First-principles data

We ran r²SCAN on a Zn atom (bonded to 4 O; 2.43 Å from the defect) at interstitial H (charge -1; as a hydroxyl; nearest metals Zn at 2.4 Å, Zn at 2.5 Å, In at 2.7 Å, Zn at 2.8 Å and Zn at 3.3 Å) in amorphous 1:1:2 indium-gallium-zinc oxide (remark: such values missed their lab check; a learned potential made the glass; metals trap two of the electrons, and in HSE06 such forms are almost never as stable as charge +1; includes a lasting rearrangement of the glass) and found that its quadrupole coupling C_Q of ⁶⁷Zn is 18.0 MHz and its field-gradient asymmetry η is 0.25. We ran LAK on r2SCAN geometries on a Zn atom (bonded to 4 O at 1.91 to 2.02 Å) in amorphous InGaZnO4 of low density (5.53 g/cm³) (defect-free, quenched sample 8) (remark: such values missed their lab check; a learned potential made the glass) and found that its quadrupole coupling C_Q of ⁶⁷Zn is 21.5 MHz. We ran r²SCAN on a Zn atom (with a share of the trapped electrons; neighbours O at 1.92, 1.99 and 2.13 Å; nearest metal Zn at 2.39 Å; 1.83 Å from the defect) at an O vacancy holding one H (charge -1; as H on metal; the missing O was bonded to 1 In and 3 Zn; nearest metals Zn at 1.5 Å, Zn at 1.7 Å, Zn at 1.8 Å, Zn at 2.6 Å and Zn at 2.9 Å) in amorphous In-Zn oxide (In:Zn = 1:3) (remark: such values missed their lab check; a learned potential made the glass; metals trap two of the electrons, and in HSE06 such forms are almost never as stable as charge +1) and found that its quadrupole coupling C_Q of ⁶⁷Zn is 24.8 MHz and its field-gradient asymmetry η is 0.67. When a Zn atom (bonded to 4 O; to 5 O without the defect; 3.85 Å from the defect) at an O vacancy holding two H (charge +2; as one H on metal and a hydroxyl; the missing O was bonded to 1 In, 1 Ga and 1 Zn; nearest metals Zn at 1.7 Å, Ga at 2.0 Å, In at 2.8 Å, Zn at 3.3 Å and Zn at 3.3 Å) in amorphous In-Ga-Zn oxide (In:Ga:Zn = 5:1:6) is calculated with r²SCAN (remark: such values missed their lab check; a learned potential made the glass; the sign means little, as η is near 1), the quadrupole coupling C_Q of ⁶⁷Zn is -14.4 MHz and the field-gradient asymmetry η is 0.92. We ran r²SCAN on a Zn atom (bonded to 4 O at 1.89 to 2.02 Å) in amorphous 2:2:1 indium-gallium-zinc oxide (defect-free, melt-quenched sample 3) (remark: such values missed their lab check; a learned potential made the glass) and found that its quadrupole coupling C_Q of ⁶⁷Zn is -25.3 MHz and its field-gradient asymmetry η is 0.36. When a Zn atom (neighbours O at 1.95, 2.07, 2.28 and 2.48 Å; H at 1.59 Å; nearest metal Zn at 3.13 Å; 1.59 Å from the defect) at interstitial H (charge -1; as H on metal; nearest metals Zn at 1.6 Å, Ga at 2.6 Å, Zn at 2.6 Å, Zn at 3.0 Å and Ga at 3.1 Å) in amorphous GaZnO_x (Ga/Zn = 1/1) is calculated with r²SCAN (remark: such values missed their lab check; a learned potential made the glass; usually not the lowest form at this charge), the quadrupole coupling C_Q of ⁶⁷Zn is 24.3 MHz and the field-gradient asymmetry η is 0.76. We ran LAK on r2SCAN geometries on a Zn atom (bonded to 5 O; 3.94 Å from the defect) at an O vacancy holding one H (charge -1; as H on metal; the missing O was bonded to 1 In and 2 Ga; nearest metals Ga at 1.8 Å, Ga at 2.0 Å, Ga at 2.8 Å, In at 3.0 Å and Zn at 3.3 Å) in amorphous 1:3:2 indium-gallium-zinc oxide (remark: such values missed their lab check; a learned potential made the glass; metals trap two of the electrons, and in HSE06 such forms are almost never as stable as charge +1; includes a lasting rearrangement of the glass) and found that its quadrupole coupling C_Q of ⁶⁷Zn is -14.1 MHz. We ran r2SCAN with semicore states on a Zn atom (bonded to 4 O at 1.87 to 2.11 Å) in amorphous 1:3:6 indium-gallium-zinc oxide (defect-free, melt-quenched sample 4) (remark: such values missed their lab check; a learned potential made the glass) and found that its quadrupole coupling C_Q of ⁶⁷Zn is -31.1 MHz. We ran HSE06 on r2SCAN geometries on a Zn atom (neighbours O at 1.93, 1.94, 1.98 and 2.06 Å; nearest metal Ga at 3.06 Å; 2.32 Å from the defect) at interstitial H (charge +1; as a hydroxyl; nearest metals Zn at 2.3 Å, Ga at 2.4 Å, Zn at 2.6 Å, Zn at 2.8 Å and Ga at 3.1 Å) in amorphous Ga-Zn oxide (Ga:Zn = 2:1) (remark: such values missed their lab check; a learned potential made the glass) and found that its quadrupole coupling C_Q of ⁶⁷Zn is -22.3 MHz and its field-gradient asymmetry η is 0.82. We ran LAK on r2SCAN geometries on a Zn atom (bonded to 5 O; 3.71 Å from the defect) at an O vacancy holding two H (charge +2; as one H on metal and a hydroxyl; the missing O was bonded to 2 In and 2 Zn; nearest metals Zn at 1.9 Å, In at 2.0 Å, In at 2.3 Å, Zn at 3.0 Å and Zn at 3.5 Å) in amorphous InZnO_x (In/Zn = 1/2) (remark: such values missed their lab check; a learned potential made the glass) and found that its quadrupole coupling C_Q of ⁶⁷Zn is 19.4 MHz. We ran r²SCAN on a Zn atom (neighbours O at 1.88, 2.04, 2.18 and 2.21 Å; H at 1.93 Å; nearest metal Ga at 2.85 Å; 1.93 Å from the defect) at an O vacancy holding one H (charge +1; as H on metal; the missing O was bonded to 2 In and 2 Zn; nearest metals Zn at 2.0 Å, In at 2.2 Å, In at 2.2 Å, Zn at 2.5 Å and Zn at 3.5 Å) in amorphous 2:1:1 indium-gallium-zinc oxide (remark: such values missed their lab check; a learned potential made the glass; the sign means little, as η is near 1) and found that its quadrupole coupling C_Q of ⁶⁷Zn is -32.1 MHz and its field-gradient asymmetry η is 0.90. We ran HSE06 on r2SCAN geometries on a Zn atom (bonded to 4 O; 3.59 Å from the defect) at an O vacancy holding one H (charge -1; as H on metal; the missing O was bonded to 4 In; nearest metals Ga at 1.7 Å, In at 1.7 Å, In at 1.8 Å, In at 3.2 Å and Zn at 3.6 Å) in amorphous 4:1:1 indium-gallium-zinc oxide (remark: such values missed their lab check; a learned potential made the glass; it may ionize in a larger cell; metals trap two of the electrons, and in HSE06 such forms are almost never as stable as charge +1) and found that its quadrupole coupling C_Q of ⁶⁷Zn is -37.5 MHz. When a Zn atom (bonded to 4 O; 3.99 Å from the defect) at an O vacancy (charge 0; the missing O was bonded to 3 Ga; nearest metals Ga at 1.6 Å, Ga at 1.6 Å, Ga at 2.4 Å, Ga at 3.2 Å and Zn at 3.4 Å) in amorphous 1:2:1 indium-gallium-zinc oxide is calculated with LAK on r2SCAN geometries (remark: such values missed their lab check; a learned potential made the glass), the quadrupole coupling C_Q of ⁶⁷Zn is -17.3 MHz. When a Zn atom (bonded to 3 O; to 4 O without the defect; 2.22 Å from the defect) at an O vacancy (charge 0; the missing O was bonded to 2 In and 3 Zn; nearest metals Zn at 1.7 Å, In at 2.0 Å, Zn at 2.2 Å, Zn at 2.6 Å and In at 2.6 Å) in amorphous InZnO_x (In/Zn = 1/1) is calculated with HSE06 on r2SCAN geometries (remark: such values missed their lab check; a learned potential made the glass; the sign means little, as η is near 1), the quadrupole coupling C_Q of ⁶⁷Zn is -45.7 MHz. When a Zn atom (bonded to 4 O; 3.70 Å from the defect) at an O vacancy (charge 0; the missing O was bonded to 2 Ga and 2 Zn; nearest metals Ga at 1.6 Å, Ga at 1.7 Å, Zn at 2.6 Å, Zn at 2.8 Å and Zn at 3.3 Å) in amorphous Ga-Zn oxide (Ga:Zn = 1:2) is calculated with r²SCAN (remark: such values missed their lab check; a learned potential made the glass; includes a lasting rearrangement of the glass), the quadrupole coupling C_Q of ⁶⁷Zn is 22.6 MHz and the field-gradient asymmetry η is 0.46. When a Zn atom (bonded to 4 O and 1 H; to 4 O without the defect; 1.99 Å from the defect) at an O vacancy holding two H (charge 0; as two H on metals; the missing O was bonded to 2 In and 1 Zn; nearest metals In at 2.1 Å, In at 2.1 Å, Zn at 2.2 Å, In at 3.2 Å and Zn at 3.2 Å) in amorphous 5:1:3 indium-gallium-zinc oxide is calculated with LAK on r2SCAN geometries (remark: such values missed their lab check; a learned potential made the glass), the quadrupole coupling C_Q of ⁶⁷Zn is 17.4 MHz.